Simulation summary

Crystal & System & Theory & Remark & Result \\
\hline
H2O2* → 2 OH* on Cl-precovered Rh(111) (6.0 Cl/nm²) & 1.01 nm² cell & r²SCAN+rVV10//rev-vdW-DF2 & the same calculation in rev-vdW-DF2 missed its lab check on clean surfaces' barriers; the saddle has no imaginary mode on a rigid slab; the saddle is mainly another motion than the bond's breaking; the slab's lower magnetic state isn't used & reverse activation barrier from the separately adsorbed products 2.36 eV \\
dissociation of adsorbed Si2H6 into adsorbed SiH3SiH2 and adsorbed H on the Si-terminated (011) surface of PtSi (b < a < c setting) precovered with 15.8 Si per nm² & 1.58 nm² cell & optB88-vdW//rev-vdW-DF2 & the same calculation in rev-vdW-DF2 missed its lab check on clean surfaces' barriers; the surface itself rearranges; the layer rearranges into a lower form than its reference; an adsorbed state may be short-lived; the search may have missed a lower arrangement of the layer & reverse activation barrier from the separately adsorbed products 2.28 eV \\
reaction Si2H6* → 2 SiH3* on Ni/Si-terminated NiSi(111) precovered with 1.9 dmap per nm² & 1.54 nm² cell, dmap: 1-dimethylamino-2-propoxide & RPBE//rev-vdW-DF2 & the layer has a lower arrangement that the search missed & reverse activation barrier from the separately adsorbed products 1.57 eV; energy of the transition state relative to the gas-phase reactant 1.09 eV \\
the reaction CH3CH2I* → C2H5* + I* on Mo(110) precovered with 2.9 (CH3)3CN per nm² & 1.75 nm² cell & RPBE//rev-vdW-DF2 & - & reverse activation barrier from the separately adsorbed products 1.94 eV \\
reaction SiHCl3* → SiHCl2* + Cl* on Si-terminated tetragonal WSi2(112) precovered with 4.8 CH3 per nm² & 1.24 nm² cell & r²SCAN+rVV10//rev-vdW-DF2 & the same calculation in rev-vdW-DF2 missed its lab check on clean surfaces' barriers; the surface itself rearranges; the layer rearranges into a higher form than its reference, and a lower one may exist; the barrier may be too high, as the path starts above the reactants' lowest state & reverse activation barrier from the separately adsorbed products 1.54 eV \\
decomposition of SiCl2* to SiCl* + Cl* over silicon-terminated CoSi2(111) with preadsorbed oxygen (10.8 atoms/nm²) & 1.12 nm² cell & r²SCAN+rVV10//rev-vdW-DF2 & the same calculation in rev-vdW-DF2 missed its lab check on clean surfaces' barriers; the surface itself rearranges; the layer rearranges into a lower form than its reference; an adsorbed state may be short-lived; the layer has a lower arrangement that the search missed; may include a further rebuilding of the surface; only an estimate, as no saddle converged & reverse activation barrier from the separately adsorbed products 0.86 eV \\
the reaction Si3H8* → SiH3SiH2* + SiH3* on Si-terminated NbSi2(10-12) precovered with 6.5 Br per nm² & 1.53 nm² cell & optB88-vdW//rev-vdW-DF2 & the same calculation in rev-vdW-DF2 missed its lab check on clean surfaces' barriers; the surface itself rearranges; the layer rearranges into a higher form than its reference, and a lower one may exist; an adsorbed state may be short-lived; only an estimate, as no saddle converged & reverse activation barrier from the separately adsorbed products 2.60 eV \\
the reaction SiH4* + Cl* → SiH3* + HCl* on Ir(111) precovered with 7.8 Cl per nm² & 1.03 nm² cell & optB88-vdW//rev-vdW-DF2 & the same calculation in rev-vdW-DF2 missed its lab check on clean surfaces' barriers; a bond is so stretched that an adsorbate may be little more than its pieces; the layer rearranges into a higher form than its reference, and a lower one may exist; an adsorbed state may be short-lived; the search may have missed a lower arrangement of the layer; only an estimate, as no saddle converged; the top lies below the separated reactants or products & reverse activation barrier from the separately adsorbed products 0.78 eV \\
the reaction Al(CH3)3* → Al(CH3)2* + CH3* on Al-terminated γ-TiAl(110) precovered with 17.5 F per nm² & 1.37 nm² cell & RPBE//rev-vdW-DF2 & the surface itself rearranges; the layer rearranges into a lower form than its reference; the layer has a lower arrangement that the search missed; the barrier may be too high, as the path starts above the reactants' lowest state; the search may have missed a lower arrangement of the layer; may include a further rebuilding of the surface & reverse activation barrier from the separately adsorbed products 2.23 eV \\
the reaction Si2H6* → 2 SiH3* on Si-terminated tetragonal MoSi2(112) precovered with 6.5 Br per nm² & 1.24 nm² cell & rev-vdW-DF2 & this method missed its lab check on clean surfaces' barriers; the surface itself rearranges; the layer rearranges into a higher form than its reference, and a lower one may exist; the layer has a lower arrangement that the search missed; DFT didn't follow the whole path & reverse activation barrier from the separately adsorbed products 1.60 eV \\
reaction Si2Cl6* → 2 SiCl3* on Ni-terminated δ-Ni2Si(100) (axes b < a < c) precovered with 13.4 Si per nm² & 1.05 nm² cell & r²SCAN+rVV10//rev-vdW-DF2 & the same calculation in rev-vdW-DF2 missed its lab check on clean surfaces' barriers; the surface itself rearranges; a lower path, on which other bonds change too, may exist; only an estimate, as no saddle converged & reverse activation barrier from the separately adsorbed products 3.11 eV \\
reaction SiH3CH3* → SiH2CH3* + H* on Si-terminated IrSi(011) (axes b < a < c) precovered with 2.5 CH2CHCH2 per nm² & 1.57 nm² cell & RPBE//rev-vdW-DF2 & - & reverse activation barrier from the separately adsorbed products 2.06 eV \\
SiH2I2* → SiHI2* + H*, Co/Si-terminated CoSi(100), 3.2 Me-amd nm⁻² precoverage & 1.56 nm² cell, Me-amd: N,N'-dimethylacetamidinate & optB88-vdW//rev-vdW-DF2 & the same calculation in rev-vdW-DF2 missed its lab check on clean surfaces' barriers; the layer rearranges into a lower form than its reference; the layer has a lower arrangement that the search missed; the barrier may be too low, as DFT didn't follow the whole path & reverse activation barrier from the separately adsorbed products 1.60 eV \\
decomposition of Si3H8* to SiH3SiH2SiH2* + H* over silicon-terminated Mo3Si(110) with preadsorbed bromine (7.4 atoms/nm²) & 1.35 nm² cell & optB88-vdW//rev-vdW-DF2 & the same calculation in rev-vdW-DF2 missed its lab check on clean surfaces' barriers; the layer rearranges into a higher form than its reference, and a lower one may exist; only an estimate, as no saddle converged & reverse activation barrier from the separately adsorbed products 0.93 eV; energy of the transition state relative to the gas-phase reactant 0.82 eV \\
CH3CH2OH* dissociation to CH3CHOH* + H* on C2H5/Ru(0001) with 4.9 C2H5 species/nm² & 1.02 nm² cell & RPBE//rev-vdW-DF2 & the layer has a lower arrangement that the search missed; the barrier may be too high, as the path starts above the reactants' lowest state; the search may have missed a lower arrangement of the layer & reverse activation barrier from the separately adsorbed products 0.57 eV; energy of the transition state relative to the gas-phase reactant 1.88 eV; energy of the transition state less that on the clean surface, both relative to the gas 1.08 eV \\
the reaction Al(CH3)* → Al* + CH3* on Al/Rh-terminated RhAl(110) precovered with 4.0 Cl per nm² & 1.01 nm² cell & RPBE//rev-vdW-DF2 & the layer rearranges into a higher form than its reference, and a lower one may exist; an adsorbed state may be short-lived; the barrier may be too high, as the path starts above the reactants' lowest state & reverse activation barrier from the separately adsorbed products 0.46 eV \\
reaction Al(CH3)3* → Al(CH3)2* + CH3* on Al-terminated Al3Ta(110) precovered with 3.6 N(CH3)2 per nm² & 1.4 nm² cell & RPBE//rev-vdW-DF2 & the layer rearranges into a higher form than its reference, and a lower one may exist; the saddle has no imaginary mode on a rigid slab; the barrier may be too low, as DFT didn't follow the whole path; the saddle is mainly another motion than the bond's breaking & reverse activation barrier from the separately adsorbed products 1.04 eV \\
the reaction SiHCl3* → SiHCl2* + Cl* on Si-terminated C54-TiSi2(111) precovered with 3.7 N(CH3)2 per nm² & 1.36 nm² cell & r²SCAN+rVV10//rev-vdW-DF2 & the same calculation in rev-vdW-DF2 missed its lab check on clean surfaces' barriers; the layer rearranges into a higher form than its reference, and a lower one may exist; the barrier may be too high, as the path starts above the reactants' lowest state; the surface itself rearranges; only an estimate, as no saddle converged & reverse activation barrier from the separately adsorbed products 1.40 eV \\